Computed values

Zr2NiSb (P21/m) / r2SCAN / N(E_F) with SOC: 0.73 per eV per atom
Ag3IrSc4 (P4/mmm, no. 123) / r2SCAN / N(E_F) with SOC: 0.74 per eV per atom
HfRu5Si2Zr2 (P4/mbm, no. 127) / r2SCAN / N(E_F) with SOC: 0.19 per eV per atom / cohesive energy including spin-orbit coupling: 6.53 eV/atom
AgCaSn2 (Cmcm, no. 63) / r2SCAN / N(E_F) with SOC: 0.30 per eV per atom
Tl3Fe2Cl8 (P-1) / r2SCAN+U+rVV10 / N(E_F) with SOC: 0.69 per eV per atom
IrNi2Te6 (P-31m, no. 162) / r2SCAN+rVV10 / N(E_F) with SOC: 0.37 per eV per atom
Hf5Ru4V (P4/mmm, no. 123) / r2SCAN / N(E_F) with SOC: 0.21 per eV per atom / cohesive energy including spin-orbit coupling: 6.63 eV/atom
Au6CuPd5 (Cmmm, no. 65) / r2SCAN / N(E_F) with SOC: 0.32 per eV per atom
Ca3Ge3Ir2 (Cmcm, no. 63) / r2SCAN / N(E_F) with SOC: 0.51 per eV per atom
IrMg2Ni (P4/mmm, no. 123) / r2SCAN / N(E_F) with SOC: 0.38 per eV per atom / cohesive energy including spin-orbit coupling: 3.83 eV/atom
Nb2S2TaTe4 (P3m1, no. 156) / r2SCAN+rVV10 / N(E_F) with SOC: 0.58 per eV per atom
AuCuTaTi (P4mm, no. 99) / r2SCAN / N(E_F) with SOC: 0.44 per eV per atom
Ta3Mn3C (I41md) / r2SCAN / N(E_F) with SOC: 0.39 per eV per atom / cohesive energy including spin-orbit coupling: 6.01 eV/atom
Co3PdTe8 (C2/m, no. 12) / r2SCAN+rVV10 / N(E_F) with SOC: 0.39 per eV per atom
GaNiPtTi (I-4m2, no. 119) / r2SCAN / N(E_F) with SOC: 0.16 per eV per atom
AlGa2Ta5 (I4/mcm, no. 140) / r2SCAN / N(E_F) with SOC: 0.52 per eV per atom
CuHfInTe3 (Cmcm, no. 63) / r2SCAN+rVV10 / N(E_F) with SOC: 0.017 per eV per atom
Au4CuYZn2 (R-3m, no. 166) / r2SCAN / N(E_F) with SOC: 0.37 per eV per atom
Co14IrNi (P4/mmm, no. 123) / r2SCAN / N(E_F) with SOC: 0.76 per eV per atom / cohesive energy including spin-orbit coupling: 4.72 eV/atom
OsY3 (Pnma, no. 62) / r2SCAN / N(E_F) with SOC: 0.73 per eV per atom / cohesive energy including spin-orbit coupling: 5.23 eV/atom
C3Ta4 (C2/m, no. 12) / r2SCAN / N(E_F) with SOC: 0.33 per eV per atom / cohesive energy including spin-orbit coupling: 8.18 eV/atom
Au3HfPd4 (I4/mmm, no. 139) / r2SCAN / N(E_F) with SOC: 0.47 per eV per atom
AlPt (C2/m, no. 12) / r2SCAN / N(E_F) with SOC: 0.18 per eV per atom / cohesive energy including spin-orbit coupling: 5.37 eV/atom
Mn6Sn6Tb (P6/mmm, no. 191) / r2SCAN (remark: 4f levels left out) / N(E_F) with SOC: 0.63 per eV per atom
IrSn2Y2 (C2/m, no. 12) / r2SCAN / N(E_F) with SOC: 0.44 per eV per atom
CuGa3Hf2 (Cm, no. 8) / r2SCAN / N(E_F) with SOC: 0.34 per eV per atom
ordered ZrSn0.5Ge0.5Te (P-4m2, no. 115) / r2SCAN / N(E_F) with SOC: 0.16 per eV per atom
Ga2Sb2Sr (R-3m, no. 166) / r2SCAN+rVV10 / N(E_F) with SOC: 0.017 per eV per atom
HfAg3Zn12 (P4/mmm) / r2SCAN / N(E_F) with SOC: 0.23 per eV per atom
GdLiSn (P63mc, no. 186) / r2SCAN / N(E_F) with SOC: 0.12 per eV per atom
HfPt2Au (P4/mmm) / r2SCAN / N(E_F) with SOC: 0.26 per eV per atom
GaRhTa (P-62m, no. 189) / r2SCAN / N(E_F) with SOC: 0.49 per eV per atom